Within rev-vdW-DF2, the reaction Rh(C2H4)2(acac)* → Rh(C2H4)2* + acac* on Rh(111) precovered with 5.7 NH per nm² (1.57 nm² cell, acac: acetylacetonate) (remark: the barrier may be far too high, as the path may not begin at the reactant's lowest pose) is found to have a Rh-O separation at the saddle point for the dissociating bond of 2.38 Å, a TS imaginary mode frequency with a frozen slab (absolute value) of 57 cm⁻¹, a net charge on the adsorbate at the saddle point (Bader partitioning) of -0.65 e and a zero-point energy correction to the forward activation energy of -0.12 eV.